[HISS] WMoIrCo [Pmmm] (remark: without LO-TO splitting): top zone-centre optical mode = 250 cm-1
[DFT (PBEsol)] LuAgOS [Cmme]: Voigt–Reuss–Hill shear modulus = 32.76 GPa, isotropic Young's modulus in the Voigt–Reuss–Hill (VRH) scheme = 87.97 GPa, Voigt-Reuss-Hill Poisson ratio ν_VRH = 0.343, polycrystalline P-wave velocity = 4.064 km s⁻¹, transverse acoustic velocity vT in polycrystalline form = 1.988 km s⁻¹
[LAK] FeGa2Te4 [P-42m] (remark: not the ground state): net magnetization = 0.57 μB/atom
[r²SCAN+SOC] HfNbRuZn [I4/mmm], +1.12% shear strain between [001] and [110]: N(E) within ~0.2 eV of EF = 0.693 states/eV per atom, E_strained − E_unstrained = 0.386 meV atom⁻¹, tangential stress = 0.683 GPa
[r²SCAN+rVV10] Ni₃Ga₂Al [P4/mmm]: V/N = 11.7 Å³ per atom
[DFT-LDA] BaSe₂S [Cc] (remark: doubtful: it relaxed to a cell whose proportions differ from the given one's by over 8%): lowest zone-centre optic mode frequency (negative when imaginary) = 34.09 cm-1
[hybrid DFT (HSE06)] Sr₄YSc₇O₁₆ [Pm] (remark: doubtful: the cell isn't fully relaxed): electron band mass = 0.78 m0
[DFT (r2SCAN)] Sr₃Ti₂ZrO₉ [P3̄m1], +2.4% biaxial strain in the (0001) plane: E_strained − E_unstrained = 15.32 meV atom⁻¹, average in-plane stress (σxx + σyy)/2 (tensile > 0) = 7.875 GPa
[vdW-DF-cx] Sn₂ZrSe₅Te [Cm]: V/N = 27.0 Å³ per atom
[r²SCAN+SOC] MgInAl [Imma]: ΔHf = 0.07 eV/atom
[PET-MAD-S 1.6 (machine-learned potential)] PtSeO₄ [I4̄]: V/N = 13.4 Å³ per atom
[r²SCAN+D3(BJ)] HfSiS4 [I41/amd]: lowest zone-centre optic mode frequency (negative when imaginary) = -54.52 cm-1, mean electronic dielectric constant ε∞ = 7.582, n∞ (orientational average) = 2.753, birefringence n∥ − n⊥ relative to the optic axis = 0.232
[DFT (r2SCAN)] InGa₃As₂Sb₂ [Amm2]: V/N = 27.3 Å³ per atom
[DFT-LDA] Ti₃VNiZn [Imm2] (remark: doubtful: it includes the strain energy of another functional's geometry): ΔHf = -0.14 eV/atom
[optPBE-vdW] TiTaCu [P4/nmm]: ΔHf = -0.08 eV/atom
[hybrid DFT (HSE06)] Sc₂NiAg [Fm3̄m] (remark: doubtful: it includes the strain energy of another functional's geometry): ΔHf = -0.33 eV/atom